Simulation summary

## Zn3La on a-SiO2
r2SCAN with HSE06 band edges results
remark: a learned potential made the glass; doubtful
Schottky barrier height for holes: 5.98 eV

## α-In2Se3 monolayer (tetrahedral In down) in contact with Au(100)
r2SCAN+rVV10 results
unrelaxed work of adhesion: 0.553 J m-2
vertical distance between the monolayer and the surface: 2.73 Å
WF of the contact: 5.14 eV
VL shift on addition of the two-dimensional layer: 0.613 eV

## bilayer with Mo0.75W0.25S2 on top of PtSe2
r2SCAN+rVV10 with HSE06 band edges results
conduction band discontinuity ΔE_c (positive if higher in Mo0.75W0.25S2): 0.0701 eV

## fcc Ni(100)/rhombohedral NaInSe2(10-11) interface
r2SCAN+rVV10 results
remark: this method failed a lab check: work of separation
work of interfacial separation: 2.01 J m-2

## zinc-blende BN(110)/cubic RbH(100) interface
r2SCAN+rVV10 results
work of interfacial separation: 0.236 J m-2
shortest film–substrate distance: 3.29 Å
dipole-induced potential shift at the interface: 0.518 eV

## body-centered cubic Nb(110)/orthorhombic Ti9Se2(010) interface
r2SCAN+rVV10 results
work of interfacial separation: 3.08 J m-2
shortest film–substrate distance: 2.56 Å
ΔΦ (Nb relative to Ti9Se2): 0.607 eV

## monoclinic Nb2O5(100)/tetragonal RbAgO(101)
r2SCAN+rVV10 with HSE06 band edges results
valence band discontinuity ΔE_v (positive if higher in Nb2O5): -2.11 eV
conduction band discontinuity ΔE_c (positive if higher in Nb2O5): -0.888 eV

## P21/m MoTe2(001) on Ibam Ba2ZnAs2(010)
r2SCAN+rVV10 results
shortest film–substrate distance: 3.58 Å
dipole-induced potential shift at the interface: 2.01 eV